DFT results

- amorphous HfO2 with 6.7 OH per nm², P atom (in C4H10O3P; bonded to 3 O and C) of reacted BuPO3H2 (split into C4H10O3P (on Hf) and H (on O)), coverage 0.42 per nm²: r2SCAN ΔSCF on r2SCAN+rVV10 geometries (remark: not checked against measurements; one small patch, and a learned potential made the glass; other products may be lower) core-level P 2p3/2 binding-energy shift (relative to P bonded to 3 O and C in gaseous BuPO3H2) -1.73 eV, initial-state part of the P 2p3/2 shift (relative to P bonded to 3 O and C in gaseous BuPO3H2) -0.47 eV, final-state (screening) part of the P 2p3/2 shift (relative to P bonded to 3 O and C in gaseous BuPO3H2) -1.26 eV